First-principles data

At the HSE06 on r2SCAN+rVV10 geometries level, vacancy-compensated Sr-doped HfO<sub>2</sub> (monoclinic, P21/c) with 3.12% Sr on cation sites and 1.56% vacancies on O sites (ε<sub>xx</sub> = ε<sub>yy</sub> = +1% referred to the polar phase's (111) plane, this phase's own lowest-energy orientation, one SQS realization, Hf<sub>31</sub>SrO<sub>63</sub>) (remark: not checked against measurements) shows a highest filled level relative to the polar Pca21 film's (aligned at the anions) of -0.04 eV and a lowest empty level relative to the polar Pca21 film's (aligned at the anions) of -0.05 eV.
At the HSE06 on r2SCAN+rVV10 geometries level, t-phase ZrO<sub>2</sub> (P42/nmc) with 3.12% Ca (cation-site basis) and 1.56% compensating O vacancies (O-site basis) (ε<sub>xx</sub> = ε<sub>yy</sub> = +1% referred to the polar phase's (001) plane, this phase's own lowest-energy orientation, one SQS realization, Zr<sub>31</sub>CaO<sub>63</sub>) (remark: not checked against measurements) shows a highest filled level relative to the polar Pca21 film's (aligned at the anions) of -0.10 eV and a lowest empty level relative to the polar Pca21 film's (aligned at the anions) of 0.32 eV.
At the HSE06 on r2SCAN+rVV10 geometries level, t-phase Hf<sub>0.5</sub>Zr<sub>0.5</sub>O<sub>2</sub> (P42/nmc) with 6.25% La (cation-site basis) and 1.56% compensating O vacancies (O-site basis) (ε<sub>xx</sub> = ε<sub>yy</sub> = +2% referred to the polar phase's (111) plane, this phase's own lowest-energy orientation, one SQS realization, Hf<sub>15</sub>Zr<sub>15</sub>La<sub>2</sub>O<sub>63</sub>) (remark: not checked against measurements; the tetragonal cell is distorted, and is tetragonal only on average) shows a highest filled level relative to the polar Pca21 film's (aligned at the anions) of 0.06 eV and a lowest empty level relative to the polar Pca21 film's (aligned at the anions) of 0.31 eV.
At the HSE06 on r2SCAN+rVV10 geometries level, vacancy-compensated Ba-doped HfO<sub>2</sub> (monoclinic, P21/c) with 3.12% Ba on cation sites and 1.56% vacancies on O sites (ε<sub>xx</sub> = ε<sub>yy</sub> = -2% referred to the polar phase's (111) plane, this phase's own lowest-energy orientation, one SQS realization, Hf<sub>31</sub>BaO<sub>63</sub>) (remark: not checked against measurements; the monoclinic phase is strongly distorted) shows a highest filled level relative to the polar Pca21 film's (aligned at the anions) of -0.01 eV and a lowest empty level relative to the polar Pca21 film's (aligned at the anions) of 0.28 eV.
According to HSE06 on r2SCAN+rVV10 geometries, Ti-substituted HfO<sub>2</sub> with the tetragonal P42/nmc structure and an Ti cation fraction of 6.25% (ε<sub>xx</sub> = ε<sub>yy</sub> = -2% referred to the polar phase's (001) plane, this phase's own lowest-energy orientation, one SQS realization, Hf<sub>30</sub>Ti<sub>2</sub>O<sub>64</sub>) (remark: not checked against measurements; the tetragonal cell is distorted, and is tetragonal only on average) has a highest filled level relative to the polar Pca21 film's (aligned at the anions) of -0.18 eV and a lowest empty level relative to the polar Pca21 film's (aligned at the anions) of 0.31 eV.
According to HSE06 on r2SCAN+rVV10 geometries, t-phase Hf<sub>0.5</sub>Zr<sub>0.5</sub>O<sub>2</sub> (P42/nmc) with 6.25% Y (cation-site basis) and 1.56% compensating O vacancies (O-site basis) (ε<sub>xx</sub> = ε<sub>yy</sub> = -1% referred to the polar phase's (001) plane, this phase's own lowest-energy orientation, one SQS realization, Hf<sub>15</sub>Zr<sub>15</sub>Y<sub>2</sub>O<sub>63</sub>) (remark: not checked against measurements) has a highest filled level relative to the polar Pca21 film's (aligned at the anions) of -0.08 eV and a lowest empty level relative to the polar Pca21 film's (aligned at the anions) of 0.79 eV.
According to HSE06 on r2SCAN+rVV10 geometries, polar orthorhombic (Pca21) HfO<sub>2</sub> with Mg on 3.12% of the cation sites and compensating vacancies on 1.56% of the O sites (ε<sub>xx</sub> = ε<sub>yy</sub> = +2% referred to the polar phase's (111) plane, this phase's own lowest-energy orientation, one SQS realization, Hf<sub>31</sub>MgO<sub>63</sub>) (remark: not checked against measurements) has a highest filled level relative to the polar Pca21 film's (aligned at the anions) of 0.00 eV and a lowest empty level relative to the polar Pca21 film's (aligned at the anions) of 0.00 eV.
According to HSE06 on r2SCAN+rVV10 geometries, Ba:ZrO<sub>2</sub> in the antipolar Pbca phase, 3.12 cation% Ba, with compensating V_O on 1.56% of O sites (ε<sub>xx</sub> = ε<sub>yy</sub> = -1% referred to the polar phase's (001) plane, this phase's own lowest-energy orientation, one SQS realization, Zr<sub>31</sub>BaO<sub>63</sub>) (remark: not checked against measurements) has a highest filled level relative to the polar Pca21 film's (aligned at the anions) of -0.10 eV and a lowest empty level relative to the polar Pca21 film's (aligned at the anions) of -0.09 eV.
According to HSE06 on r2SCAN+rVV10 geometries, tetragonal (P42/nmc) ZrO2 with Sc on 6.25% of the cation sites and compensating vacancies on 1.56% of the O sites (clamped to the polar phase's (111) plane at 0% biaxial strain, in its own lowest orientation, one quasi-random Zr30Sc2O63 cell) (remark: not checked against measurements) has a highest filled level relative to the polar Pca21 film's (aligned at the anions) of -0.15 eV and a lowest empty level relative to the polar Pca21 film's (aligned at the anions) of 0.50 eV.
According to HSE06 on r2SCAN+rVV10 geometries, Pca2₁ Hf<sub>0.5</sub>Zr<sub>0.5</sub>O<sub>2</sub> with 6.25% Ti on the cation sites (ε<sub>xx</sub> = ε<sub>yy</sub> = +3% referred to the polar phase's (111) plane, this phase's own lowest-energy orientation, one SQS realization, Hf<sub>15</sub>Zr<sub>15</sub>Ti<sub>2</sub>O<sub>64</sub>) (remark: not checked against measurements) has a highest filled level relative to the polar Pca21 film's (aligned at the anions) of 0.00 eV and a lowest empty level relative to the polar Pca21 film's (aligned at the anions) of 0.00 eV.
According to HSE06 on r2SCAN+rVV10 geometries, ZrO<sub>2</sub> in the polar orthorhombic Pca2_1 phase (ε<sub>xx</sub> = ε<sub>yy</sub> = +3% referred to the polar phase's (111) plane, this phase's own lowest-energy orientation) (remark: not checked against measurements) has a highest filled level relative to the polar Pca21 film's (aligned at the anions) of 0.00 eV and a lowest empty level relative to the polar Pca21 film's (aligned at the anions) of 0.00 eV.
At the HSE06 on r2SCAN+rVV10 geometries level, vacancy-compensated Ca-doped Hf<sub>0.5</sub>Zr<sub>0.5</sub>O<sub>2</sub> (monoclinic, P21/c) with 3.12% Ca on cation sites and 1.56% vacancies on O sites (ε<sub>xx</sub> = ε<sub>yy</sub> = +1% referred to the polar phase's (111) plane, this phase's own lowest-energy orientation, one SQS realization, Zr<sub>16</sub>Hf<sub>15</sub>CaO<sub>63</sub>) (remark: not checked against measurements) shows a highest filled level relative to the polar Pca21 film's (aligned at the anions) of -0.13 eV and a lowest empty level relative to the polar Pca21 film's (aligned at the anions) of -0.10 eV.
At the HSE06 on r2SCAN+rVV10 geometries level, Ce-doped m-Hf<sub>0.5</sub>Zr<sub>0.5</sub>O<sub>2</sub> (P21/c), 6.25 cat% Ce (ε<sub>xx</sub> = ε<sub>yy</sub> = 0% referred to the polar phase's (111) plane, this phase's own lowest-energy orientation, one SQS realization, Hf<sub>15</sub>Zr<sub>15</sub>Ce<sub>2</sub>O<sub>64</sub>) (remark: not checked against measurements; the monoclinic phase is strongly distorted) shows a highest filled level relative to the polar Pca21 film's (aligned at the anions) of -0.20 eV and a lowest empty level relative to the polar Pca21 film's (aligned at the anions) of -0.05 eV.
At the HSE06 on r2SCAN+rVV10 geometries level, t-phase Hf<sub>0.5</sub>Zr<sub>0.5</sub>O<sub>2</sub> (P42/nmc) with 6.25% Ga (cation-site basis) and 1.56% compensating O vacancies (O-site basis) (ε<sub>xx</sub> = ε<sub>yy</sub> = +1% referred to the polar phase's (111) plane, this phase's own lowest-energy orientation, one SQS realization, Hf<sub>15</sub>Zr<sub>15</sub>Ga<sub>2</sub>O<sub>63</sub>) (remark: not checked against measurements; the tetragonal cell is distorted, and is tetragonal only on average) shows a highest filled level relative to the polar Pca21 film's (aligned at the anions) of -0.10 eV and a lowest empty level relative to the polar Pca21 film's (aligned at the anions) of 0.60 eV.
According to HSE06 on r2SCAN+rVV10 geometries, Pca2₁ ZrO<sub>2</sub> with 6.25% Ge on the cation sites (ε<sub>xx</sub> = ε<sub>yy</sub> = -2% referred to the polar phase's (111) plane, this phase's own lowest-energy orientation, one SQS realization, Zr<sub>30</sub>Ge<sub>2</sub>O<sub>64</sub>) (remark: not checked against measurements) has a highest filled level relative to the polar Pca21 film's (aligned at the anions) of 0.00 eV and a lowest empty level relative to the polar Pca21 film's (aligned at the anions) of 0.01 eV.
At the HSE06 on r2SCAN+rVV10 geometries level, Mg:Hf<sub>0.5</sub>Zr<sub>0.5</sub>O<sub>2</sub> in the antipolar Pbca phase, 3.12 cation% Mg, with compensating V_O on 1.56% of O sites (ε<sub>xx</sub> = ε<sub>yy</sub> = +3% referred to the polar phase's (111) plane, this phase's own lowest-energy orientation, one SQS realization, Zr<sub>16</sub>Hf<sub>15</sub>MgO<sub>63</sub>) (remark: not checked against measurements) shows a highest filled level relative to the polar Pca21 film's (aligned at the anions) of -0.04 eV and a lowest empty level relative to the polar Pca21 film's (aligned at the anions) of 0.03 eV.
According to HSE06 on r2SCAN+rVV10 geometries, polar orthorhombic (Pca21) HfO2 (clamped to the polar phase's (001) plane at -2% biaxial strain, in its own lowest orientation) (remark: not checked against measurements) has a highest filled level relative to the polar Pca21 film's (aligned at the anions) of -0.08 eV and a lowest empty level relative to the polar Pca21 film's (aligned at the anions) of -0.10 eV.
According to HSE06 on r2SCAN+rVV10 geometries, Sc:Hf<sub>0.5</sub>Zr<sub>0.5</sub>O<sub>2</sub> in the antipolar Pbca phase, 6.25 cation% Sc, with compensating V_O on 1.56% of O sites (ε<sub>xx</sub> = ε<sub>yy</sub> = -1% referred to the polar phase's (001) plane, this phase's own lowest-energy orientation, one SQS realization, Hf<sub>15</sub>Zr<sub>15</sub>Sc<sub>2</sub>O<sub>63</sub>) (remark: not checked against measurements) has a highest filled level relative to the polar Pca21 film's (aligned at the anions) of -0.11 eV and a lowest empty level relative to the polar Pca21 film's (aligned at the anions) of -0.03 eV.
At the HSE06 on r2SCAN+rVV10 geometries level, Pca2₁ ZrO<sub>2</sub> with 6.25% Ce on the cation sites (ε<sub>xx</sub> = ε<sub>yy</sub> = -2% referred to the polar phase's (111) plane, this phase's own lowest-energy orientation, one SQS realization, Zr<sub>30</sub>Ce<sub>2</sub>O<sub>64</sub>) (remark: not checked against measurements) shows a highest filled level relative to the polar Pca21 film's (aligned at the anions) of 0.00 eV and a lowest empty level relative to the polar Pca21 film's (aligned at the anions) of 0.00 eV.
According to HSE06 on r2SCAN+rVV10 geometries, t-phase ZrO<sub>2</sub> (P42/nmc) with 3.12% Sr (cation-site basis) and 1.56% compensating O vacancies (O-site basis) (ε<sub>xx</sub> = ε<sub>yy</sub> = +2% referred to the polar phase's (111) plane, this phase's own lowest-energy orientation, one SQS realization, Zr<sub>31</sub>SrO<sub>63</sub>) (remark: not checked against measurements; the tetragonal cell is distorted, and is tetragonal only on average) has a highest filled level relative to the polar Pca21 film's (aligned at the anions) of 0.07 eV and a lowest empty level relative to the polar Pca21 film's (aligned at the anions) of 0.24 eV.
According to HSE06 on r2SCAN+rVV10 geometries, polar orthorhombic (Pca21) ZrO<sub>2</sub> with Al on 6.25% of the cation sites and compensating vacancies on 1.56% of the O sites (ε<sub>xx</sub> = ε<sub>yy</sub> = +1% referred to the polar phase's (111) plane, this phase's own lowest-energy orientation, one SQS realization, Zr<sub>30</sub>Al<sub>2</sub>O<sub>63</sub>) (remark: not checked against measurements) has a highest filled level relative to the polar Pca21 film's (aligned at the anions) of 0.00 eV and a lowest empty level relative to the polar Pca21 film's (aligned at the anions) of 0.00 eV.
According to HSE06 on r2SCAN+rVV10 geometries, t-phase ZrO<sub>2</sub> (P42/nmc) with 6.25% Gd (cation-site basis) and 1.56% compensating O vacancies (O-site basis) (ε<sub>xx</sub> = ε<sub>yy</sub> = +1% referred to the polar phase's (001) plane, this phase's own lowest-energy orientation, one SQS realization, Zr<sub>30</sub>Gd<sub>2</sub>O<sub>63</sub>) (remark: not checked against measurements; 4f levels left out) has a highest filled level relative to the polar Pca21 film's (aligned at the anions) of -0.10 eV and a lowest empty level relative to the polar Pca21 film's (aligned at the anions) of 0.45 eV.
At the HSE06 on r2SCAN+rVV10 geometries level, polar orthorhombic (Pca21) Hf<sub>0.5</sub>Zr<sub>0.5</sub>O<sub>2</sub> with Gd on 6.25% of the cation sites and compensating vacancies on 1.56% of the O sites (ε<sub>xx</sub> = ε<sub>yy</sub> = +1% referred to the polar phase's (111) plane, this phase's own lowest-energy orientation, one SQS realization, Hf<sub>15</sub>Zr<sub>15</sub>Gd<sub>2</sub>O<sub>63</sub>) (remark: not checked against measurements; 4f levels left out) shows a highest filled level relative to the polar Pca21 film's (aligned at the anions) of 0.00 eV and a lowest empty level relative to the polar Pca21 film's (aligned at the anions) of 0.00 eV.
At the HSE06 on r2SCAN+rVV10 geometries level, vacancy-compensated Al-doped Hf<sub>0.5</sub>Zr<sub>0.5</sub>O<sub>2</sub> (monoclinic, P21/c) with 6.25% Al on cation sites and 1.56% vacancies on O sites (ε<sub>xx</sub> = ε<sub>yy</sub> = -1% referred to the polar phase's (111) plane, this phase's own lowest-energy orientation, one SQS realization, Hf<sub>15</sub>Zr<sub>15</sub>Al<sub>2</sub>O<sub>63</sub>) (remark: not checked against measurements; the monoclinic phase is strongly distorted) shows a highest filled level relative to the polar Pca21 film's (aligned at the anions) of -0.14 eV and a lowest empty level relative to the polar Pca21 film's (aligned at the anions) of 0.41 eV.